Simulation summary

We ran PBE0-D3(BJ) on r2SCAN+rVV10 geometries on one NO molecule in normal-density SiO2 continuous random network generated by bond switching (at one cell's bottleneck, in a ring of 7 Si and 7 O atoms, centred 2.33 Å from the nearest atom of the undisturbed glass, closest contact N to O 2.56 Å) (remark: not checked against measurements; the glass is a bond-switching model; the search can miss sites where the gas takes an electron or reacts) and found that its permeation barrier (highest point on the lowest-barrier path through the glass, relative to the free gas) is 0.57 eV and its activation energy for diffusion, from the most stable site to the top of the easiest path through the glass is 0.82 eV.
We ran RPBE on diffusion of the substitutional S–V_Al complex along the [1-10]-axis Σ3 (112) symmetric tilt grain boundary of NiAl (CsCl type) (remark: not checked against measurements; may depend on the cell's width; the defect's lowest form includes an antisite, and might come apart) and found that its point-defect segregation energy from bulk NiAl (negative if exothermic) is -0.59 eV.
We ran optB88-vdW//rev-vdW-DF2 on the reaction 3 WOF4(g) + 3 CO(g) → W(s) + 2 WF6(g) + 3 CO2(g) (remark: this method missed its lab check, putting depositions too far uphill) and found that its reaction energy (electronic) is -1.22 eV, its free energy change of the reaction at 200 °C, 1 bar of each gas is 0.17 eV, its free energy change of the reaction at 300 °C, 1 bar of each gas is 0.42 eV and its free energy change of the reaction at 400 °C, 1 bar of each gas is 0.66 eV.
When an interstitial O atom near the interface of a Si4O5N2 layer on Si(001) (host a-Si4O5N2, depth from interface 1: 0.1 Å, bonded neighbors: 2 Si at q = 0, 2 Si at q = -2) is calculated with DFT-HSE06 (remark: one site in one model; one charge is only metastable; its rebonding leaves an atom further out short of a bond; this method missed its lab check; includes rebonding), the mass-weighted displacement ΔQ between charge states 0 and -1 is 13.6 amu^½ Å.